First-principles data

With r2SCAN+D3(BJ), we obtain for Cu2SnTe3 (Imm2) (at 3 GPa) a cell volume per atom of 26.8 Å³ per atom.